Relaxed structures from a DFT study of these cases:
- Mg on Ga's site with added H near the interface of pseudomorphic Al0.25Ga0.75N on GaN(0001)
- Mg on Ga's site near the interface of pseudomorphic Al0.25Ga0.75N on GaN(0001)

They can include metastable forms and reference structures, such as a clean host or a free molecule. Learned potentials proposed many of the starting structures, and made any amorphous part.

A periodic cell (Al20Ga139MgN160, net moment 1 μB), relaxed in r2SCAN:
320
Lattice="12.7344 0 0 0 11.0283 0 0 0 25.7721" pbc="T T T"
N -0.001 1.84 0.713
N 3.183 1.838 0.668
N 6.366 1.839 0.713
N 9.55 1.838 0.668
N 1.589 4.594 0.713
N 4.776 4.594 0.714
N 7.956 4.594 0.711
N 11.144 4.594 0.714
N 0 7.353 0.669
N 3.182 7.354 0.714
N 6.366 7.352 0.666
N 9.55 7.354 0.711
N 1.593 10.108 0.713
N 4.772 10.108 0.714
N 7.96 10.109 0.714
N 11.14 10.108 0.714
Ga 1.596 0.922 1.335
Ga 4.769 0.922 1.335
Ga 7.963 0.922 1.335
Ga 11.137 0.922 1.335
Ga -0.001 3.676 1.347
Ga 3.183 3.67 1.335
Ga 6.367 3.676 1.345
Ga 9.549 3.671 1.333
Ga 1.586 6.436 1.335
Ga 4.78 6.436 1.334
Ga 7.953 6.436 1.332
Ga 11.146 6.436 1.334
Ga -0.001 9.184 1.335
Ga 3.183 9.19 1.347
Ga 6.366 9.184 1.334
Ga 9.55 9.19 1.345
N 1.592 0.92 3.293
N 4.772 0.92 3.293
N 7.959 0.92 3.293
N 11.139 0.92 3.293
N 3.182 3.674 3.293
N 6.366 3.676 3.299
N 9.549 3.674 3.292
N 12.733 3.676 3.3
N 1.588 6.434 3.293
N 4.776 6.434 3.292
N 7.956 6.435 3.291
N 11.143 6.435 3.292
N 3.182 9.19 3.3
N 6.365 9.188 3.292
N 9.549 9.19 3.299
N 12.733 9.188 3.293
Ga 3.182 1.838 3.933
Ga 6.365 1.838 3.928
Ga 9.549 1.839 3.932
Ga 12.732 1.837 3.929
Ga 1.591 4.596 3.929
Ga 4.773 4.596 3.928
Ga 7.958 4.596 3.928
Ga 11.14 4.596 3.928
Ga 3.182 7.351 3.929
Ga 6.365 7.352 3.931
Ga 9.549 7.351 3.928
Ga 12.732 7.352 3.932
Ga 1.589 10.11 3.929
Ga 4.775 10.11 3.929
Ga 7.956 10.11 3.928
Ga 11.141 10.11 3.929
N -0.001 1.838 5.885
N 3.182 1.838 5.886
N 6.366 1.838 5.884
N 9.55 1.838 5.886
N 1.591 4.595 5.884
N 4.774 4.595 5.884
N 7.958 4.595 5.883
N 11.141 4.595 5.884
N -0.001 7.352 5.886
N 3.183 7.352 5.884
N 6.366 7.352 5.885
N 9.55 7.352 5.883
N 1.591 10.11 5.884
N 4.775 10.109 5.884
N 7.958 10.109 5.884
N 11.142 10.11 5.884
Ga 1.591 0.919 6.523
Ga 4.775 0.919 6.522
Ga 7.958 0.919 6.521
Ga 11.142 0.919 6.523
Ga -0.001 3.676 6.522
Ga 3.183 3.676 6.522
Ga 6.367 3.676 6.522
Ga 9.55 3.677 6.523
Ga 1.591 6.433 6.522
Ga 4.775 6.433 6.522
Ga 7.959 6.433 6.522
Ga 11.141 6.433 6.523
Ga -0.001 9.191 6.523
Ga 3.183 9.19 6.522
Ga 6.367 9.19 6.522
Ga 9.55 9.19 6.522
N 1.59 0.919 8.476
N 4.774 0.919 8.475
N 7.957 0.92 8.473
N 11.141 0.919 8.475
N 3.181 3.676 8.474
N 6.366 3.676 8.476
N 9.549 3.677 8.475
N 12.733 3.676 8.477
N 1.59 6.433 8.475
N 4.774 6.434 8.475
N 7.958 6.433 8.474
N 11.14 6.434 8.475
N -0.001 9.191 8.475
N 3.181 9.191 8.477
N 6.365 9.19 8.475
N 9.55 9.19 8.476
Ga 3.182 1.838 9.115
Ga 6.365 1.837 9.116
Ga 9.548 1.839 9.114
Ga 12.732 1.837 9.117
Ga 1.591 4.596 9.117
Ga 4.772 4.595 9.114
Ga 7.958 4.597 9.119
Ga 11.139 4.596 9.116
Ga 3.181 7.351 9.116
Ga 6.366 7.352 9.116
Ga 9.547 7.351 9.119
Ga 12.732 7.353 9.114
Ga 1.589 10.11 9.118
Ga 4.774 10.11 9.116
Ga 7.956 10.111 9.114
Ga 11.142 10.11 9.116
N 0 1.836 11.069
N 3.182 1.838 11.064
N 6.366 1.833 11.066
N 9.55 1.837 11.062
N 1.593 4.596 11.069
N 4.771 4.595 11.064
N 7.96 4.598 11.069
N 11.14 4.596 11.066
N 9.549 7.349 11.069
N 0 7.353 11.062
N 3.182 7.35 11.066
N 6.368 7.351 11.064
N 1.589 10.11 11.07
N 4.775 10.111 11.067
N 7.956 10.112 11.064
N 11.146 10.111 11.067
Ga 1.593 0.92 11.715
Ga 4.774 0.919 11.714
Ga 7.96 0.92 11.715
Ga 11.14 0.92 11.714
Ga -0.001 3.677 11.704
Ga 3.184 3.674 11.714
Ga 6.366 3.675 11.701
Ga 9.551 3.674 11.714
Ga 1.59 6.434 11.714
Ga 4.776 6.432 11.71
Ga 7.958 6.434 11.729
Ga 11.144 6.434 11.714
Ga -0.001 9.188 11.715
Ga 3.184 9.189 11.704
Ga 6.368 9.19 11.71
Ga 9.55 9.191 11.701
N -0.001 3.677 13.646
N 6.359 3.671 13.636
N 3.183 9.189 13.647
N 9.551 9.198 13.636
N 1.621 0.936 13.67
N 4.74 0.936 13.668
N 7.988 0.939 13.669
N 11.113 0.938 13.667
N 3.18 3.639 13.669
N 9.555 3.637 13.661
N 4.797 6.446 13.657
N 11.178 6.449 13.661
N 1.56 6.45 13.667
N 7.926 6.452 13.682
N -0.001 9.154 13.67
N 6.365 9.163 13.658
Al 3.181 1.838 14.279
Ga 6.363 1.838 14.294
Al 9.55 1.839 14.28
Ga 12.732 1.84 14.292
Ga 1.589 4.596 14.292
Ga 4.776 4.595 14.292
Ga 7.954 4.582 14.308
Ga 11.138 4.597 14.294
Ga 3.183 7.35 14.295
Al 6.351 7.36 14.284
Ga 9.559 7.361 14.309
Al 12.733 7.351 14.28
Ga 1.591 10.108 14.293
Ga 4.775 10.108 14.295
Ga 7.958 10.108 14.292
Ga 11.14 10.111 14.294
N 6.286 7.397 16.138
N 3.179 1.84 16.17
N 9.561 1.822 16.17
N 0.005 1.88 16.245
N 6.354 1.851 16.245
N 7.924 4.481 16.219
N 1.561 4.577 16.245
N 4.805 4.574 16.245
N 11.174 4.577 16.245
N 0.018 7.351 16.17
N 3.17 7.385 16.246
N 9.631 7.438 16.22
N 1.624 10.094 16.246
N 4.733 10.1 16.245
N 7.992 10.089 16.244
N 11.129 10.111 16.245
Ga 7.966 0.918 16.848
Al 6.377 3.66 16.841
Ga 9.539 3.664 16.846
Al 12.732 3.681 16.848
Ga 4.789 6.445 16.847
Mg 7.959 6.434 16.832
Ga 11.146 6.45 16.846
Ga 0.002 9.18 16.849
Al 3.184 9.187 16.847
Ga 6.363 9.173 16.846
Al 9.57 9.188 16.84
Ga 1.598 0.924 16.852
Ga 4.763 0.918 16.854
Ga 11.145 0.927 16.855
Ga 3.187 3.671 16.852
Ga 1.587 6.435 16.855
N 0 3.677 18.74
N 6.364 3.67 18.74
N 3.182 9.189 18.74
N 9.555 9.194 18.739
N 1.624 0.938 18.809
N 4.738 0.937 18.811
N 7.992 0.938 18.807
N 11.112 0.94 18.812
N 3.182 3.637 18.809
N 9.552 3.635 18.809
N 1.559 6.451 18.812
N 4.806 6.452 18.811
N 11.178 6.453 18.809
N 0.001 9.152 18.808
N 6.365 9.154 18.81
N 7.924 6.452 18.886
Al 3.182 1.838 19.412
Ga 6.367 1.845 19.41
Al 9.549 1.84 19.41
Ga 12.733 1.847 19.413
Ga 1.585 4.592 19.413
Ga 4.784 4.593 19.408
Ga 7.951 4.608 19.409
Ga 11.142 4.595 19.407
Al 6.378 7.345 19.417
Ga 3.185 7.356 19.412
Ga 9.535 7.351 19.409
Al 12.731 7.351 19.411
Ga 1.597 10.105 19.411
Ga 4.771 10.103 19.412
Ga 7.965 10.102 19.407
Ga 11.135 10.105 19.411
N 3.182 1.839 21.302
N 9.551 1.836 21.302
N 0.001 7.353 21.303
N 6.355 7.358 21.316
N 0 1.877 21.372
N 6.365 1.873 21.372
N 1.558 4.576 21.372
N 4.807 4.576 21.372
N 7.925 4.566 21.382
N 11.175 4.576 21.371
N 3.18 7.39 21.373
N 9.559 7.395 21.383
N 1.624 10.091 21.371
N 4.739 10.091 21.372
N 7.991 10.09 21.371
N 11.111 10.092 21.373
Ga 1.597 0.923 21.972
Ga 4.768 0.922 21.971
Ga 7.965 0.921 21.97
Ga 11.136 0.923 21.971
Ga 3.184 3.67 21.972
Al 6.367 3.674 21.974
Ga 9.549 3.668 21.971
Al 12.732 3.677 21.973
Ga 1.584 6.437 21.972
Ga 4.779 6.437 21.974
Ga 7.952 6.436 21.956
Ga 11.148 6.438 21.972
Ga -0.001 9.183 21.972
Al 3.183 9.19 21.973
Ga 6.366 9.185 21.974
Al 9.552 9.19 21.974
N 1.625 0.939 23.932
N 4.738 0.939 23.932
N 7.992 0.94 23.931
N 11.107 0.939 23.932
N 3.181 3.636 23.932
N 9.551 3.635 23.933
N -0.001 3.676 23.868
N 6.363 3.675 23.87
N 1.555 6.453 23.932
N 4.806 6.452 23.935
N 7.923 6.453 23.927
N 11.178 6.453 23.933
N -0.001 9.15 23.932
N 3.182 9.19 23.869
N 6.365 9.153 23.934
N 9.55 9.193 23.87
Al 3.182 1.838 24.539
Ga 6.365 1.842 24.53
Al 9.55 1.838 24.539
Ga 12.733 1.843 24.529
Ga 1.587 4.593 24.53
Ga 4.777 4.593 24.53
Ga 7.954 4.595 24.524
Ga 11.145 4.593 24.53
Ga 3.182 7.356 24.53
Al 6.367 7.352 24.535
Ga 9.548 7.356 24.525
Al 12.733 7.352 24.54
Ga 1.594 10.107 24.53
Ga 4.77 10.108 24.53
Ga 7.961 10.108 24.53
Ga 11.138 10.108 24.53

A periodic cell (Al20Ga139MgN160, charge -1), relaxed in r2SCAN:
320
Lattice="12.7344 0 0 0 11.0283 0 0 0 25.7721" pbc="T T T"
N -0.001 1.84 0.713
N 3.182 1.838 0.668
N 6.366 1.839 0.713
N 9.55 1.837 0.668
N 1.589 4.594 0.713
N 4.775 4.593 0.714
N 7.956 4.594 0.711
N 11.144 4.594 0.714
N -0.001 7.352 0.668
N 3.182 7.354 0.714
N 6.366 7.352 0.666
N 9.55 7.354 0.711
N 1.592 10.108 0.713
N 4.772 10.108 0.714
N 7.96 10.108 0.714
N 11.14 10.108 0.714
Ga 1.596 0.922 1.336
Ga 4.769 0.922 1.336
Ga 7.963 0.921 1.336
Ga 11.136 0.922 1.335
Ga 3.182 3.67 1.336
Ga 6.367 3.676 1.346
Ga 9.549 3.67 1.334
Ga 12.733 3.676 1.347
Ga 1.585 6.436 1.336
Ga 4.78 6.436 1.334
Ga 7.953 6.436 1.333
Ga 11.146 6.436 1.334
Ga -0.001 9.184 1.336
Ga 3.182 9.19 1.348
Ga 6.366 9.184 1.334
Ga 9.55 9.189 1.346
N 1.592 0.92 3.293
N 4.772 0.92 3.293
N 7.96 0.92 3.293
N 11.14 0.92 3.293
N -0.001 3.676 3.3
N 3.182 3.673 3.293
N 6.366 3.676 3.299
N 9.55 3.674 3.292
N 1.589 6.434 3.293
N 4.776 6.434 3.292
N 7.956 6.434 3.291
N 11.143 6.434 3.292
N -0.001 9.188 3.293
N 3.182 9.19 3.3
N 6.366 9.188 3.292
N 9.55 9.19 3.299
Ga -0.001 1.837 3.93
Ga 3.182 1.838 3.934
Ga 6.366 1.837 3.93
Ga 9.55 1.838 3.933
Ga 1.591 4.595 3.93
Ga 4.774 4.595 3.93
Ga 7.959 4.595 3.929
Ga 11.14 4.595 3.93
Ga 3.183 7.351 3.93
Ga 6.366 7.352 3.933
Ga 9.549 7.351 3.929
Ga 12.733 7.352 3.933
Ga 1.59 10.109 3.93
Ga 4.775 10.109 3.93
Ga 7.957 10.109 3.929
Ga 11.142 10.109 3.93
N -0.001 1.837 5.885
N 3.182 1.837 5.886
N 6.366 1.837 5.884
N 9.55 1.838 5.886
N 1.591 4.595 5.884
N 4.774 4.595 5.884
N 7.958 4.595 5.883
N 11.141 4.595 5.884
N -0.001 7.352 5.886
N 3.183 7.351 5.885
N 6.366 7.352 5.885
N 9.55 7.351 5.883
N 1.591 10.109 5.885
N 4.775 10.109 5.884
N 7.958 10.109 5.884
N 11.142 10.109 5.884
Ga 1.59 0.918 6.525
Ga 4.775 0.918 6.524
Ga 7.958 0.918 6.523
Ga 11.142 0.918 6.524
Ga -0.001 3.676 6.524
Ga 3.183 3.676 6.524
Ga 6.367 3.676 6.524
Ga 9.549 3.676 6.525
Ga 1.591 6.432 6.524
Ga 4.774 6.433 6.524
Ga 7.958 6.432 6.524
Ga 11.141 6.433 6.525
Ga -0.001 9.19 6.525
Ga 3.183 9.19 6.524
Ga 6.366 9.19 6.524
Ga 9.55 9.189 6.524
N 1.591 0.918 8.477
N 4.774 0.918 8.475
N 7.958 0.919 8.474
N 11.142 0.918 8.476
N -0.001 3.675 8.478
N 3.182 3.675 8.475
N 6.367 3.676 8.477
N 9.549 3.676 8.475
N 1.591 6.432 8.475
N 4.774 6.433 8.475
N 7.958 6.432 8.475
N 11.141 6.433 8.476
N -0.001 9.19 8.476
N 3.182 9.19 8.477
N 6.366 9.19 8.475
N 9.55 9.189 8.477
Ga -0.001 1.836 9.12
Ga 3.183 1.838 9.117
Ga 6.367 1.836 9.118
Ga 9.549 1.838 9.116
Ga 1.592 4.595 9.119
Ga 4.773 4.595 9.117
Ga 7.959 4.597 9.121
Ga 11.14 4.595 9.118
Ga 9.549 7.35 9.121
Ga -0.001 7.352 9.117
Ga 3.183 7.351 9.118
Ga 6.368 7.351 9.119
Ga 1.59 10.109 9.12
Ga 4.775 10.109 9.118
Ga 7.957 10.11 9.117
Ga 11.143 10.109 9.118
N 0 1.835 11.071
N 3.183 1.838 11.066
N 6.366 1.833 11.068
N 9.55 1.837 11.063
N 1.593 4.596 11.07
N 4.771 4.595 11.065
N 7.961 4.597 11.07
N 11.14 4.595 11.067
N 3.182 7.35 11.068
N 9.549 7.348 11.07
N 0 7.352 11.063
N 6.368 7.351 11.065
N 1.589 10.11 11.072
N 4.775 10.11 11.068
N 7.956 10.112 11.066
N 11.146 10.11 11.068
Ga 1.593 0.919 11.717
Ga 4.774 0.919 11.717
Ga 7.96 0.919 11.717
Ga 11.14 0.919 11.716
Ga 3.184 3.674 11.716
Ga 6.366 3.675 11.704
Ga 9.55 3.674 11.716
Ga 12.733 3.677 11.706
Ga 1.59 6.434 11.716
Ga 4.776 6.432 11.713
Ga 7.957 6.433 11.732
Ga 11.143 6.433 11.716
Ga 3.184 9.189 11.706
Ga 6.367 9.189 11.713
Ga 9.549 9.19 11.704
Ga 12.733 9.187 11.717
N 0 3.676 13.648
N 6.36 3.671 13.638
N 3.183 9.188 13.649
N 9.551 9.197 13.638
N 1.622 0.936 13.672
N 4.74 0.936 13.67
N 7.989 0.939 13.671
N 11.114 0.937 13.669
N 3.181 3.639 13.671
N 9.556 3.636 13.663
N 1.561 6.45 13.669
N 4.799 6.446 13.659
N 11.179 6.448 13.662
N 7.926 6.451 13.683
N -0.001 9.153 13.672
N 6.366 9.162 13.66
Ga -0.001 1.839 14.293
Al 3.183 1.838 14.28
Ga 6.365 1.839 14.296
Al 9.552 1.838 14.282
Ga 1.591 4.595 14.293
Ga 4.779 4.595 14.294
Ga 7.957 4.582 14.312
Ga 11.139 4.596 14.295
Al 0 7.349 14.282
Ga 3.185 7.349 14.298
Al 6.354 7.359 14.291
Ga 9.559 7.359 14.313
Ga 1.592 10.107 14.294
Ga 4.776 10.107 14.297
Ga 7.959 10.107 14.295
Ga 11.14 10.109 14.296
N 6.289 7.396 16.141
N 3.179 1.842 16.172
N 9.562 1.82 16.171
N 0.004 1.879 16.247
N 6.353 1.852 16.248
N 7.924 4.482 16.223
N 1.561 4.576 16.247
N 4.806 4.574 16.247
N 11.174 4.576 16.247
N 0.017 7.35 16.171
N 3.168 7.386 16.249
N 9.629 7.436 16.223
N 1.622 10.094 16.248
N 4.73 10.102 16.248
N 7.991 10.089 16.247
N 11.127 10.108 16.248
Ga 7.965 0.918 16.846
Al 6.378 3.663 16.84
Ga 9.535 3.663 16.843
Al 12.731 3.681 16.847
Ga 4.79 6.449 16.844
Mg 7.954 6.435 16.832
Ga 11.143 6.451 16.843
Ga -0.001 9.178 16.848
Al 3.182 9.187 16.845
Ga 6.358 9.169 16.843
Al 9.566 9.185 16.839
Ga 1.597 0.924 16.851
Ga 4.761 0.918 16.853
Ga 11.142 0.925 16.853
Ga 3.186 3.673 16.851
Ga 1.586 6.436 16.853
N 0 3.676 18.741
N 6.364 3.67 18.741
N 3.182 9.189 18.741
N 9.554 9.194 18.741
N 1.624 0.938 18.81
N 4.738 0.937 18.814
N 7.992 0.938 18.809
N 11.112 0.939 18.813
N 3.182 3.637 18.811
N 9.552 3.634 18.811
N 1.558 6.451 18.813
N 4.806 6.452 18.813
N 11.179 6.452 18.811
N 0.001 9.151 18.809
N 6.364 9.153 18.812
N 7.924 6.452 18.889
Ga -0.001 1.846 19.411
Al 3.183 1.839 19.41
Ga 6.367 1.845 19.408
Al 9.55 1.84 19.408
Ga 1.585 4.592 19.41
Ga 4.785 4.593 19.405
Ga 7.953 4.608 19.406
Ga 11.142 4.594 19.404
Al 6.38 7.344 19.416
Ga 9.535 7.35 19.407
Al 12.731 7.35 19.409
Ga 3.187 7.355 19.41
Ga 1.597 10.104 19.409
Ga 4.772 10.103 19.409
Ga 7.964 10.101 19.404
Ga 11.134 10.104 19.409
N 3.181 1.839 21.303
N 9.551 1.835 21.302
N 0.001 7.352 21.303
N 6.354 7.359 21.318
N 0 1.877 21.373
N 6.365 1.873 21.373
N 1.558 4.576 21.373
N 4.807 4.575 21.373
N 7.925 4.565 21.384
N 11.175 4.576 21.372
N 3.18 7.39 21.374
N 9.559 7.395 21.384
N 1.623 10.091 21.372
N 4.738 10.091 21.374
N 7.991 10.089 21.372
N 11.111 10.091 21.373
Ga 1.597 0.923 21.971
Ga 4.768 0.922 21.97
Ga 7.964 0.921 21.968
Ga 11.135 0.922 21.97
Ga 3.184 3.67 21.97
Al 6.367 3.674 21.973
Ga 9.548 3.668 21.97
Al 12.732 3.677 21.971
Ga 1.584 6.437 21.97
Ga 4.779 6.437 21.973
Ga 7.951 6.436 21.952
Ga 11.147 6.437 21.97
Al 3.182 9.19 21.972
Ga 6.365 9.184 21.972
Al 9.551 9.19 21.973
Ga 12.733 9.182 21.97
N 1.625 0.939 23.932
N 4.738 0.939 23.932
N 7.993 0.94 23.931
N 11.107 0.939 23.932
N 3.181 3.635 23.932
N 9.551 3.634 23.933
N -0.001 3.676 23.868
N 6.363 3.674 23.871
N 1.555 6.453 23.932
N 4.806 6.452 23.935
N 7.923 6.453 23.927
N 11.178 6.452 23.934
N -0.001 9.149 23.932
N 3.182 9.19 23.869
N 6.365 9.152 23.935
N 9.55 9.193 23.871
Al 3.182 1.838 24.539
Ga 6.366 1.842 24.529
Al 9.55 1.838 24.539
Ga 12.733 1.842 24.529
Ga 1.587 4.593 24.529
Ga 4.777 4.592 24.53
Ga 7.954 4.595 24.523
Ga 11.145 4.593 24.529
Ga 3.182 7.356 24.53
Al 6.367 7.351 24.535
Ga 9.548 7.355 24.524
Al 12.733 7.351 24.539
Ga 1.594 10.107 24.53
Ga 4.77 10.107 24.53
Ga 7.961 10.108 24.53
Ga 11.138 10.107 24.53

A periodic cell (Al20Ga139MgN160, charge -1), relaxed in HSE06:
320
Lattice="12.7344 0 0 0 11.0283 0 0 0 25.7721" pbc="T T T"
N -0.001 1.841 0.712
N 3.182 1.838 0.668
N 6.366 1.84 0.713
N 9.55 1.838 0.668
N 1.589 4.594 0.713
N 4.776 4.594 0.713
N 7.956 4.594 0.71
N 11.144 4.594 0.713
N -0.001 7.353 0.669
N 3.182 7.355 0.713
N 6.366 7.352 0.666
N 9.55 7.355 0.71
N 1.593 10.108 0.713
N 4.771 10.108 0.713
N 7.96 10.109 0.713
N 11.14 10.108 0.713
Ga 1.595 0.922 1.333
Ga 4.769 0.922 1.333
Ga 7.962 0.922 1.333
Ga 11.136 0.922 1.333
Ga 3.182 3.671 1.333
Ga 6.367 3.676 1.345
Ga 9.549 3.671 1.331
Ga 12.733 3.676 1.346
Ga 1.586 6.436 1.333
Ga 4.779 6.436 1.332
Ga 7.953 6.436 1.33
Ga 11.145 6.436 1.331
Ga -0.001 9.185 1.333
Ga 3.182 9.19 1.347
Ga 6.366 9.184 1.331
Ga 9.55 9.19 1.345
N 1.592 0.92 3.292
N 4.772 0.92 3.292
N 7.96 0.92 3.292
N 11.14 0.92 3.292
N 3.182 3.674 3.292
N 6.366 3.676 3.299
N 9.549 3.674 3.291
N 12.733 3.676 3.3
N 1.589 6.434 3.292
N 4.776 6.434 3.291
N 7.956 6.434 3.29
N 11.143 6.434 3.291
N -0.001 9.188 3.292
N 3.182 9.19 3.3
N 6.366 9.188 3.291
N 9.55 9.19 3.299
Ga -0.001 1.837 3.929
Ga 3.182 1.838 3.932
Ga 6.366 1.837 3.928
Ga 9.55 1.839 3.931
Ga 1.591 4.596 3.929
Ga 4.774 4.596 3.928
Ga 7.959 4.596 3.927
Ga 11.14 4.596 3.928
Ga 3.183 7.351 3.928
Ga 6.366 7.352 3.931
Ga 9.549 7.351 3.927
Ga 12.733 7.352 3.932
Ga 1.59 10.11 3.929
Ga 4.775 10.11 3.928
Ga 7.957 10.11 3.928
Ga 11.142 10.11 3.928
N -0.001 1.838 5.885
N 3.182 1.838 5.886
N 6.366 1.838 5.884
N 9.55 1.838 5.885
N 1.591 4.595 5.884
N 4.774 4.595 5.884
N 7.958 4.595 5.883
N 11.141 4.595 5.884
N -0.001 7.352 5.886
N 3.183 7.352 5.884
N 6.366 7.352 5.885
N 9.55 7.352 5.883
N 1.59 10.11 5.885
N 4.775 10.109 5.884
N 7.958 10.109 5.884
N 11.142 10.109 5.884
Ga 1.59 0.919 6.524
Ga 4.775 0.919 6.523
Ga 7.957 0.919 6.522
Ga 11.142 0.919 6.523
Ga 3.182 3.676 6.523
Ga 6.367 3.676 6.523
Ga 9.549 3.677 6.523
Ga 12.733 3.676 6.523
Ga 1.591 6.433 6.523
Ga 4.774 6.433 6.523
Ga 7.958 6.433 6.523
Ga 11.141 6.433 6.524
Ga -0.001 9.191 6.524
Ga 3.182 9.19 6.523
Ga 6.366 9.19 6.523
Ga 9.55 9.19 6.523
N 1.59 0.919 8.477
N 4.774 0.919 8.476
N 7.958 0.919 8.474
N 11.142 0.919 8.476
N -0.001 3.676 8.478
N 3.182 3.676 8.475
N 6.367 3.676 8.478
N 9.549 3.676 8.476
N 1.591 6.433 8.476
N 4.774 6.433 8.475
N 7.958 6.433 8.474
N 11.141 6.433 8.476
N -0.001 9.191 8.476
N 3.182 9.19 8.478
N 6.366 9.19 8.475
N 9.55 9.19 8.478
Ga -0.001 1.837 9.119
Ga 3.183 1.838 9.117
Ga 6.367 1.837 9.118
Ga 9.549 1.838 9.116
Ga 1.592 4.596 9.119
Ga 4.773 4.595 9.117
Ga 7.959 4.597 9.121
Ga 11.14 4.596 9.118
Ga -0.001 7.352 9.116
Ga 3.183 7.351 9.118
Ga 6.368 7.352 9.118
Ga 9.549 7.35 9.121
Ga 1.59 10.11 9.12
Ga 4.775 10.11 9.118
Ga 7.957 10.111 9.117
Ga 11.143 10.11 9.118
N 0 1.836 11.072
N 3.182 1.838 11.066
N 6.366 1.834 11.069
N 9.55 1.837 11.064
N 1.593 4.596 11.071
N 4.771 4.595 11.066
N 7.96 4.598 11.071
N 11.14 4.596 11.068
N 9.549 7.349 11.071
N 0 7.353 11.064
N 3.182 7.35 11.068
N 6.368 7.352 11.065
N 1.589 10.11 11.073
N 4.775 10.111 11.069
N 7.956 10.112 11.066
N 11.146 10.111 11.069
Ga 1.593 0.92 11.717
Ga 4.773 0.92 11.717
Ga 7.96 0.92 11.717
Ga 11.139 0.92 11.716
Ga 3.184 3.675 11.717
Ga 6.366 3.676 11.703
Ga 9.55 3.674 11.716
Ga 12.732 3.677 11.705
Ga 1.589 6.435 11.716
Ga 4.776 6.433 11.713
Ga 7.956 6.434 11.732
Ga 11.143 6.434 11.716
Ga 3.184 9.189 11.706
Ga 6.367 9.189 11.713
Ga 9.549 9.191 11.703
Ga 12.733 9.187 11.717
N 0 3.676 13.648
N 6.36 3.672 13.639
N 3.183 9.189 13.649
N 9.551 9.198 13.639
N 1.621 0.936 13.673
N 4.742 0.936 13.671
N 7.988 0.938 13.672
N 11.114 0.937 13.67
N 3.181 3.641 13.672
N 9.556 3.637 13.664
N 1.562 6.45 13.67
N 4.798 6.446 13.66
N 11.178 6.448 13.663
N 7.927 6.451 13.683
N -0.001 9.155 13.672
N 6.366 9.164 13.66
Al 3.183 1.839 14.28
Ga 6.365 1.841 14.297
Al 9.552 1.839 14.282
Ga 12.733 1.841 14.294
Ga 1.589 4.595 14.294
Ga 4.78 4.595 14.295
Ga 7.955 4.582 14.313
Ga 11.14 4.596 14.296
Al -0.001 7.349 14.282
Ga 3.186 7.351 14.299
Al 6.355 7.359 14.291
Ga 9.559 7.361 14.313
Ga 1.593 10.106 14.295
Ga 4.775 10.107 14.298
Ga 7.96 10.106 14.296
Ga 11.138 10.108 14.297
N 6.289 7.397 16.141
N 3.179 1.842 16.173
N 9.562 1.821 16.173
N 0.004 1.879 16.249
N 6.354 1.852 16.249
N 7.925 4.483 16.224
N 1.561 4.577 16.249
N 4.804 4.575 16.248
N 11.173 4.577 16.248
N 0.017 7.351 16.172
N 9.63 7.436 16.224
N 1.622 10.095 16.249
N 4.731 10.103 16.25
N 7.99 10.091 16.248
N 11.127 10.109 16.249
N 3.168 7.385 16.25
Ga 7.966 0.919 16.846
Al 6.378 3.664 16.84
Ga 9.535 3.662 16.843
Al 12.731 3.681 16.847
Mg 7.953 6.436 16.834
Ga 4.792 6.45 16.844
Ga 11.144 6.452 16.844
Ga -0.001 9.178 16.848
Al 3.183 9.187 16.845
Ga 6.359 9.169 16.843
Al 9.565 9.185 16.84
Ga 1.598 0.925 16.851
Ga 4.761 0.92 16.853
Ga 11.141 0.926 16.853
Ga 3.186 3.672 16.851
Ga 1.585 6.437 16.853
N 0 3.676 18.742
N 6.364 3.67 18.742
N 3.182 9.189 18.742
N 9.554 9.194 18.742
N 1.623 0.938 18.811
N 4.739 0.937 18.814
N 7.991 0.938 18.81
N 11.113 0.939 18.814
N 3.182 3.638 18.811
N 9.552 3.635 18.812
N 1.559 6.451 18.814
N 4.805 6.452 18.814
N 11.178 6.452 18.812
N 0.001 9.152 18.81
N 6.364 9.155 18.813
N 7.925 6.452 18.893
Al 3.183 1.839 19.41
Ga 6.367 1.847 19.408
Al 9.549 1.84 19.408
Ga 12.733 1.848 19.41
Ga 1.584 4.592 19.41
Ga 4.786 4.593 19.405
Ga 7.951 4.607 19.406
Ga 11.143 4.594 19.404
Al 6.379 7.345 19.415
Ga 3.186 7.357 19.409
Ga 9.536 7.352 19.406
Al 12.731 7.35 19.409
Ga 1.598 10.104 19.408
Ga 4.771 10.103 19.409
Ga 7.965 10.101 19.403
Ga 11.133 10.104 19.409
N 3.181 1.839 21.304
N 9.551 1.836 21.303
N 0.001 7.353 21.304
N 6.354 7.359 21.318
N 0 1.876 21.373
N 6.365 1.873 21.373
N 1.558 4.577 21.373
N 4.806 4.576 21.373
N 7.925 4.566 21.384
N 11.174 4.576 21.372
N 3.18 7.39 21.374
N 9.559 7.395 21.384
N 1.623 10.091 21.372
N 4.739 10.092 21.374
N 7.99 10.09 21.372
N 11.112 10.092 21.374
Ga 1.598 0.924 21.97
Ga 4.766 0.923 21.969
Ga 7.965 0.922 21.967
Ga 11.134 0.923 21.969
Ga 3.184 3.669 21.969
Al 6.367 3.675 21.972
Ga 9.548 3.667 21.968
Al 12.732 3.678 21.971
Ga 1.583 6.438 21.969
Ga 4.78 6.438 21.971
Ga 7.95 6.437 21.951
Ga 11.148 6.438 21.969
Al 3.182 9.19 21.971
Ga 6.365 9.184 21.971
Al 9.551 9.19 21.972
Ga 12.733 9.181 21.969
N 1.625 0.939 23.931
N 4.739 0.939 23.931
N 7.992 0.94 23.931
N 11.108 0.939 23.931
N 3.181 3.636 23.931
N 9.551 3.636 23.933
N -0.001 3.676 23.869
N 6.363 3.675 23.871
N 1.556 6.453 23.932
N 4.806 6.452 23.934
N 7.923 6.453 23.926
N 11.177 6.452 23.933
N -0.001 9.151 23.931
N 3.182 9.19 23.869
N 6.365 9.154 23.934
N 9.55 9.193 23.871
Al 3.182 1.838 24.538
Ga 6.366 1.843 24.527
Al 9.55 1.838 24.537
Ga 12.733 1.843 24.528
Ga 1.586 4.593 24.528
Ga 4.778 4.592 24.529
Ga 7.954 4.595 24.522
Ga 11.145 4.593 24.527
Ga 3.182 7.357 24.529
Al 6.367 7.352 24.533
Ga 9.548 7.356 24.522
Al 12.733 7.352 24.538
Ga 1.595 10.107 24.528
Ga 4.77 10.107 24.528
Ga 7.962 10.108 24.528
Ga 11.137 10.107 24.528
